First-principles data

Crystal  Space group  Case  Functional  Remark  Result
Cu2HgSiS4  Pmn2_1, #31  C_{S} (site 3 of 3), with 6.25% carbon  r²SCAN  -  theoretical widest gap near the Fermi level 0.747 eV; theoretical gap between filled and empty levels 0.130 eV
Rh2O3(II)-type Fe2O3  Pbcn  Zn substituting for Fe, 1 in 16  GGA-PBEsol  -  density of states within about 0.4 eV of the Fermi level 0.750 states/eV per atom; spin polarisation near the Fermi level -82.91 %; net spin moment of the cell 16 μB; largest spin moment on one atom 1.071 μB
WSTe  R3m, #160  two-dimensional (2D) nanosheet, 2 ML  r2SCAN+rVV10+SOC  doubtful  electron affinity 3.2 eV
Pd2AuSn4  R-3m, #166  -  GGA-PBEsol  -  density of states within about 0.2 eV of the Fermi level 0.342 states/eV per atom; shear modulus (Hill average) 27.41 GPa; Young's modulus (Hill average) 75.25 GPa; elastic constant C11 126.7 GPa; elastic constant C12 88.05 GPa; elastic constant C13 73.07 GPa
LaYSbTe  R3m, #160  V_{Y}⁰, 28-atom host supercell, chemical potentials taken from the elemental phases  GGA-PBEsol  -  defect formation energy 2.6 eV
MnNi2Ga3  P4/mmm, #123  (110) surface, d_slab = 7.7 Å  GGA-PBEsol  -  spin polarisation near the Fermi level -8.64 %; largest spin moment on one atom 3.184 μB
VCr2Mn  I4/mmm, #139  Co_{Mn}, substitution level 1/8  r²SCAN  doubtful: the cells may be in different spin or electronic states, so their differences needn't come from the stated change  density of states within about 0.4 eV of the Fermi level 0.344 states/eV per atom; spin polarisation near the Fermi level 17.96 %; net spin moment of the cell 1.206 μB; largest spin moment on one atom 3.020 μB
Zn2STe  I-42d, #122  -  GGA-PBEsol  -  volume 23 Å³/atom
Cr3Ge  Pm-3n  Al substituting for Ge, 1 in 8  r2SCAN+rVV10+SOC  -  density of states within about 0.4 eV of the Fermi level 0.694 states/eV per atom
LaRh2Zn5  Immm, #71  (010) surface, d_slab = 11.2 Å  HSE  doubtful: it includes the strain energy of another functional's geometry  surface energy 1.0 J/m2
Ti2WSi2  -  (101) film, about 11 Å thick (on the ordered crystal's own axes), with Hf for the outermost Ti  GGA-PBEsol  -  mean distance to the nearest neighbour 2.467 Å; height between the outermost atoms 10.02 Å; distance from a replaced site to the nearest atom of the rest of the film 2.544 Å
CaLaAuSn  F-43m, #216  Sb_{Sn}, substitution level 1/8  PBEsol+D3  doubtful: it includes the strain energy of another functional's geometry  substitution energy -0.7 eV